{"compound": "Cd₄Zn₃S₆Se", "space_group": "R3m", "system": "under an applied pressure of 3 GPa", "method": "HSE06 hybrid DFT", "V/N [Å3/atom]": 22}
{"compound": "PbGe5", "space_group": "Cm", "method": "r2SCAN meta-GGA", "V/N [Å3/atom]": 26}
{"compound": "SnGeBi₂S₅", "space_group": "R3m", "method": "rVV10", "V/N [Å3/atom]": 26}
{"compound": "CoPd₃", "space_group": "Pm3̄m", "method": "HSEsol", "V/N [Å3/atom]": 14}
{"compound": "Ta2WSnTe8", "space_group": "P3m1", "method": "r2SCAN+rVV10", "V/N [Å3/atom]": 28}
{"compound": "carbon ditelluride (CTe₂)", "space_group": "Pa3̄", "system": "under an applied pressure of 6 GPa", "method": "PET-OMat-S+D3(BJ) (machine-learned potential)", "V/N [Å3/atom]": 24}
{"compound": "Cd₂SnGeP₄", "space_group": "I4̄", "system": "biaxially strained by +2.4% in the (100) plane", "method": "DFT-LDA", "V/N [Å3/atom]": 23}
{"compound": "Hf₂TiCoV₄Ge₄", "space_group": "Amm2", "method": "r2SCAN+rVV10", "V/N [Å3/atom]": 15}